According to DFT-r2SCAN, an In atom (bonded to 6 O; 3.03 Å from the defect) at interstitial H (charge +1; as a hydroxyl; nearest metals Zn at 2.3 Å, Zn at 2.4 Å, Zn at 2.4 Å, In at 2.5 Å and Ga at 3.0 Å) in amorphous In-Ga-Zn oxide (In:Ga:Zn = 4:2:3) (remark: not checked against measurements; a learned potential made the glass; without the cell's charged background, about 0.2 eV higher per unit of positive charge; with the core hole its sign may differ) has an In 1s XPS binding energy shift (initial-state approximation) referenced to the mean of all In sites in the defect-free film of 0.07 eV and an initial-state indium 1s core-electron binding energy minus that of the same atom without the defect of 0.04 eV.